{"formula": "thallium fluoride (TlF2)", "sg": "P63mc", "xc": "r²SCAN", "volume per atom [Å³ per atom]": 16.6}